Computed values

r²SCAN+rVV10 gives LaAc2In [P4/mmm] (remark: the magnetic order is undecided) a magnetization M of 0.0 Bohr magnetons per atom.
PBE+D3 predicts that orthorhombic BiNaBr2F2 [Pmma, orthorhombic] has a magnetization M of 0.0 Bohr magnetons per atom.
DFT-PBEsol predicts that tetragonal Mg2LaLi [P4/mmm, tetragonal] has a magnetization M of 0.0 Bohr magnetons per atom.
r²SCAN+rVV10 predicts that orthorhombic GeBrF [Pnma, orthorhombic] has a magnetization M of 0.0 Bohr magnetons per atom.
r²SCAN+rVV10 predicts that monoclinic Tl4Sn2SiO11P2 [P21, monoclinic] has a magnetization M of 0.0 Bohr magnetons per atom.
r²SCAN+rVV10 predicts that cubic ScNaRb2Cl6 [Fm-3m, cubic] has a magnetization M of 0.0 Bohr magnetons per atom.
PBE+D3 gives tetragonal BiBa2SbI2 [P-4m2, tetragonal] a magnetization M of 0.0 Bohr magnetons per atom.
DFT-r2SCAN gives CsBiF6 [R-3] a magnetization M of 0.0 Bohr magnetons per atom.
DFT-PBEsol predicts that As3P [R3m] has a magnetization M of 0.0 Bohr magnetons per atom.
r²SCAN+rVV10 gives rhombohedral Cs2B12Br12 [R-3, rhombohedral] a magnetization M of 0.0 Bohr magnetons per atom.
DFT-r2SCAN predicts that orthorhombic AuK2As [Cmcm, orthorhombic] has a magnetization M of 0.0 Bohr magnetons per atom.
rev-vdW-DF2 gives delta-Al3Pd2 a magnetization M of 0.0 Bohr magnetons per atom.